Computed values

Task: estimate the B3LYP-D4/C-PCM result for Zr–O bond cleavage by HF in the zirconium silicate cluster model Zr(OH)₃-OSi(OH)₃ in aqueous solution (3 extra explicit H2O, [etchant] = 1 M, incoming ligand coordinates to the metal first) (remark: this method missed its lab check; the metal has fewer neighbors than in many solids, so may react far more easily than its film; the metal may hold too few waters; ωB97M-V's barriers on metals are below measured ones; forms with a further bridge, which can be much lower, were left out).
Answer: ΔG at 25 °C from the lower to the upper of the two points defining the ωB97M-V barrier 56.7 kJ/mol

Q: What does PBEsol ΔSCF on HSE06 geometries give for an O atom (bonded to 1 Si at 1.62 Å and 2 Hf at 2.20 to 2.22 Å; 2.5 Å from the defect's centre; 0.2 Å into the amorphous HfO2 from the interface) at an O vacancy with added F (charge -1; 1.6 Å into the amorphous HfO2 from the interface) in a stack of a-HfO₂-coated a-SiO₂ (remark: atoms' shifts narrowly missed their lab check; one small model of the interface; includes a wider rearrangement of the stack; atoms move off their sites)?
A: The change in the same atom's O 1s binding energy on introducing the defect is -1.89 eV, the initial-state contribution to the O 1s core-level shift relative to the same atom without the defect is -1.28 eV and the final-state component of the O 1s CLS vs. the same atom in the defect-free cell is -0.61 eV.